DFT results

Compound	Symmetry	Functional	Remark	Result	measured
Ni2AsBr	P-4m2, No. 115	PBEsol	doubtful	single-crystal elastic constant C44 5.49 GPa; Poisson's ratio (Voigt–Reuss–Hill average) 0.430; polycrystalline longitudinal elastic wave velocity vl 3.929 km s⁻¹; transverse sound velocity vt of the polycrystalline aggregate 1.376 km s⁻¹; θD from elastic constants 178.3 K	-
B6AlSb7	R3, No. 146	SevenNet-l3i5 (machine-learned potential)	-	single-crystal elastic constant C44 43.00 GPa	-
wurtzite aluminum nitride	P63mc, No. 186	PET-OMAD-S (machine-learned potential)	-	single-crystal elastic constant C44 104.1 GPa	C44 = 125 GPa
MgCdZnO3	P3m1, No. 156	MACE-MPA-0 (machine-learned potential)	-	single-crystal elastic constant C44 26.10 GPa	-
V3Mn3Ga2N2	P-4m2	MACE-MPA-0 (machine-learned potential)	-	single-crystal elastic constant C44 66.76 GPa	-
Ba2TiPbO6	P4/mmm, No. 123	SevenNet-0 (machine-learned potential)	-	single-crystal elastic constant C44 73.47 GPa	-
Be2Zn3S4Se	R3m	PET-MAD-S 1.6+D3(BJ) (machine-learned potential)	-	single-crystal elastic constant C44 36.21 GPa; Poisson's ratio (Voigt–Reuss–Hill average) 0.281; polycrystalline longitudinal elastic wave velocity vl 5.867 km s⁻¹; transverse sound velocity vt of the polycrystalline aggregate 3.235 km s⁻¹; θD from elastic constants 411.1 K	-
WVN2	P-3m1, No. 164	SevenNet-0 (machine-learned potential)	-	single-crystal elastic constant C44 119.0 GPa	-
Ga4AsPN2	P-42m	PBEsol	-	single-crystal elastic constant C44 76.48 GPa; Poisson's ratio (Voigt–Reuss–Hill average) 0.275; HV (empirical estimate) 8.877 GPa; polycrystalline longitudinal elastic wave velocity vl 5.929 km s⁻¹; transverse sound velocity vt of the polycrystalline aggregate 3.301 km s⁻¹; θD from elastic constants 435.4 K	-
TiRuNiAl	P4mm, No. 99	PET-OMat-S (machine-learned potential)	-	single-crystal elastic constant C44 78.61 GPa; Poisson's ratio (Voigt–Reuss–Hill average) 0.288; polycrystalline longitudinal elastic wave velocity vl 6.405 km s⁻¹; transverse sound velocity vt of the polycrystalline aggregate 3.497 km s⁻¹; θD from elastic constants 487.1 K	-
fluorite-type nickel disilicide	-	PBE	-	single-crystal elastic constant C44 69.55 GPa	-
wurtzite gallium arsenide	P63mc, No. 186	PBE	-	single-crystal elastic constant C44 31.67 GPa	-